First-principles data

1. SiTe3 [P4/mmm]: HSE06 (remark: doubtful: it includes the strain energy of another functional's geometry) heat of formation 0.30 eV atom⁻¹